SevenNet-0 (machine-learned potential) gives FePd3Al4 (space group P4/mmm) an E_f of -0.79 eV/atom.
r2SCAN meta-GGA gives Zr3Sc3Ru2Pd4 (space group I4/mmm, no. 139) (biaxially strained by +1.6% in the (110) plane, cell otherwise fixed) a lowest Γ-point phonon frequency excluding acoustic modes (imaginary reported as negative) of 56.48 cm⁻¹.
r2SCAN meta-GGA predicts that FeCo2PtB2 (space group Fmm2, no. 42) has a density of states N(E) averaged over approximately EF ± 0.4 eV of 0.482 states/eV per atom, a spin polarization near the Fermi level of -50.92 %, a largest normal-mode wavenumber at the simulation cell's Brillouin-zone center of 566.5 cm⁻¹ and a largest atomic spin magnetic moment of 2.624 μ_B.
HSE06 hybrid DFT gives AgAlO2 (space group P63/mmc, no. 194) (uniaxially strained by +2.25% along [1-100], zero transverse strain) a computed lowest direct band-gap energy E_dir of 4.098 eV.
HSE06 hybrid DFT predicts that Pd4GeSi (space group P4mm, no. 99) has an E_f of -0.73 eV/atom.
r2SCAN meta-GGA predicts that orthorhombic NiGe ([001] axis strained uniaxially by +2%) has a d_max from Ni to its first coordination shell of 2.882 angstrom and an average strain perpendicular to the loading direction of -0.622 %.
GGA-PBEsol gives PtRh2Zn (space group Cmmm, no. 65) an E_f of -0.19 eV/atom.
GGA-PBEsol gives PbS (space group P21/m, no. 11) (at 1.5 gigapascals) a lowest Γ-point phonon frequency excluding acoustic modes (imaginary reported as negative) of 37.44 cm⁻¹.